Calculated properties

4H-SiC (space group P6₃mc, No. 186), Al incorporated on the Si sublattice adjacent to vanadium incorporated on the Si sublattice, 4H, q = 0, Si site with 4 C at 1.89–1.90 Å and Si site with 4 C at 1.88–1.89 Å by r2SCAN → Bader charge of C (one atom 1.2 Å from the defect's centre) -2.29 e, Bader charge of C (mean over 2 atoms 2.5 Å from the defect's centre, the lower in value of 2 sorts there) -2.79 e, Bader charge of C (mean over 2 atoms 2.5 Å from the defect's centre, the higher in value of 2 sorts there) -2.36 e, Bader charge of Si (mean over 2 atoms 2.7 Å from the defect's centre) 2.74 e, Bader charge of C (one atom 3.3 Å from the defect's centre) -2.37 e, Bader charge of C (one atom 3.4 Å from the defect's centre) -2.77 e
dimerized (100) face of Si₀.₅Ge₀.₅, each dimer carrying OH on its silicon atom and H on its germanium atom, with the OH groups zigzagging from side to side along the row, C atom (in C5H13AlO; bonded to 3 H and C; one of 2 alike) of reacted AlMe2(OiPr) (turned into C5H14AlO2 (with OH from the slab, on Si)), surface coverage 0.82 nm⁻² by r2SCAN on r2SCAN+rVV10 geometries (remark: one random arrangement of the alloy; other products may be lower) → Bader charge of C (ground state) 0.03 e, Bader charge of C (with the core hole, counting its charge) -1.12 e, adsorbate's gain of Bader electrons with the core hole (which overstates the charge transfer) 0.13, range of the initial-state C 1s shifts over the like atoms (highest less lowest) 0.05 eV
bare Ru(0001), C atom (bonded to 3 C) of intact adsorbed Pt(MeCp)Me3, coverage 0.99 per nm² by r2SCAN on r2SCAN+rVV10 geometries (remark: partly dissociated, with a bond stretched by over 18%; at best metastable, as a reacted form is lower) → Bader charge of C (ground state) -0.06 e, Bader charge of C (with the core hole, counting its charge) -1.21 e, adsorbate's gain of Bader electrons with the core hole (which overstates the charge transfer) 0.75
clean anatase TiO₂(101), C atom (bonded to 2 O and C) of intact adsorbed CF3COOH, surface coverage 0.86 nm⁻² by r2SCAN on r2SCAN+rVV10 geometries (remark: less sure, as electrons probably drifted into a level that the hole pulls down) → Bader charge of C (with the core hole, counting its charge) 0.62 e, adsorbate's gain of Bader electrons with the core hole (which overstates the charge transfer) 0.28
pristine cobalt (0001) substrate, C atom (in CH3N; bonded to 3 H and N) of the adsorbed product of the step NMe2* → NMe* + CH3* (earlier: NMe2 is adsorbed alone), surface coverage 1.19 nm⁻² by r2SCAN on r2SCAN+rVV10 geometries (remark: the product may have lower forms) → Bader charge of C (ground state) 0.42 e, Bader charge of C (with the core hole, counting its charge) -0.74 e, adsorbate's gain of Bader electrons with the core hole (which overstates the charge transfer) 0.61
pristine (1̄11) facet of m-HfO₂, C atom (bonded to 3 H and N, and to Hf of the surface) of intact adsorbed ZrCp(NMe2)3, surface coverage 0.76 nm⁻² by r2SCAN on r2SCAN+rVV10 geometries → Bader charge of C (ground state) 0.29 e, Bader charge of C (with the core hole, counting its charge) -0.79 e, adsorbate's gain of Bader electrons with the core hole (which overstates the charge transfer) 0.16
TiN(111), with a full layer of O in the places of the next N, and H on one O in three, C atom (in C8H27HfN4; bonded to 3 H and N; one of 8 alike) of reacted Hf(NMe2)4 (turned into C8H27HfN4 (with H3 from the slab, on O)), coverage 0.62 per nm² by r2SCAN on r2SCAN+rVV10 geometries (remark: an idealized termination; other products may be lower; the hole is probably overscreened in this small cell) → Bader charge of C (with the core hole, counting its charge) -0.84 e, adsorbate's gain of Bader electrons with the core hole (which overstates the charge transfer) 0.60
fluorinated wurtzite ZnO(0001), with 5.6 bridging F per nm², C atom (in C2H3O2; bonded to 2 O and C) of reacted acetic acid (split into C2H3O2 (on Zn) and H (on F)), coverage 0.92 per nm² by r2SCAN on r2SCAN+rVV10 geometries (remark: the slab has an unscreened polarization field; other products may be lower; less sure, as electrons probably drifted into a level that the hole pulls down) → Bader charge of C (with the core hole, counting its charge) 0.45 e, adsorbate's gain of Bader electrons with the core hole (which overstates the charge transfer) 0.31
CH₃-terminated Si(111) (one CH₃ per surface Si atom), surface C atom (bonded to 3 H, and to F of the adsorbate; 2.6 Å above the adsorbate-free surface's top heavy atom) beside reacted F2 (split into CH3F (with CH3 from the slab, with no bond to the surface) and F (on Si)), surface coverage 0.87 nm⁻² by r2SCAN on r2SCAN+rVV10 geometries (remark: other products may be lower) → Bader charge of C (ground state) 0.54 e, Bader charge of C (with the core hole, counting its charge) -0.44 e
pristine iridium (111) substrate, C atom (bonded to 2 H, N and C; one of 2 alike) of intact adsorbed HNEt2, surface coverage 0.98 nm⁻² by r2SCAN on r2SCAN+rVV10 geometries → Bader charge of C (ground state) 0.32 e, Bader charge of C (with the core hole, counting its charge) -0.78 e, adsorbate's gain of Bader electrons with the core hole (which overstates the charge transfer) 0.40
clean (101̄0)-oriented GaN surface, C atom (in C8H13Pt; bonded to H, 2 C and Pt; one of 2 alike) of reacted Pt(MeCp)Me3 (split into C8H13Pt (on Ga and N) and CH3 (on Ga)), surface coverage 1.01 nm⁻² by r2SCAN on r2SCAN+rVV10 geometries (remark: other products may be lower) → Bader charge of C (ground state) -0.19 e, Bader charge of C (with the core hole, counting its charge) -1.16 e, adsorbate's gain of Bader electrons with the core hole (which overstates the charge transfer) 0.33, range of the initial-state C 1s shifts over the like atoms (highest less lowest) 0.29 eV
amorphous Ta2O5 with 4.7 OH per nm², C atom (bonded to 2 H, C and S) of intact adsorbed EtSH, coverage 0.79 per nm² by r2SCAN on r2SCAN+rVV10 geometries (remark: one small patch, and a learned potential made the glass; the surface is metastable, as it has a lower form) → Bader charge of C (ground state) -0.11 e, Bader charge of C (with the core hole, counting its charge) -1.09 e, adsorbate's gain of Bader electrons with the core hole (which overstates the charge transfer) 0.13
bare zinc-blende ZnS(110), C atom (bonded to H and 2 C) of intact adsorbed acetylacetone (enol), surface coverage 0.82 nm⁻² by r2SCAN on r2SCAN+rVV10 geometries → Bader charge of C (ground state) -0.05 e
clean (100)-oriented MgO surface, C atom (bonded to 3 H and Al; one of 2 alike) of intact adsorbed AlMe2(OiPr), surface coverage 0.71 nm⁻² by r2SCAN on r2SCAN+rVV10 geometries → Bader charge of C (ground state) -0.63 e, Bader charge of C (with the core hole, counting its charge) -1.36 e, adsorbate's gain of Bader electrons with the core hole (which overstates the charge transfer) 0.10
pristine tungsten (110) substrate, C atom (bonded to 3 H and C) of intact adsorbed butanal, surface coverage 0.88 nm⁻² by r2SCAN on r2SCAN+rVV10 geometries (remark: the hole is probably overscreened in this small cell) → Bader charge of C (with the core hole, counting its charge) -1.11 e, adsorbate's gain of Bader electrons with the core hole (which overstates the charge transfer) 0.38
clean (111) facet of bixbyite-structured In₂O₃, C atom (bonded to 3 H and C) of intact adsorbed EtOH, surface coverage 0.56 nm⁻² by r2SCAN on r2SCAN+rVV10 geometries → Bader charge of C (ground state) 0.03 e, Bader charge of C (with the core hole, counting its charge) -1.11 e, adsorbate's gain of Bader electrons with the core hole (which overstates the charge transfer) 0.12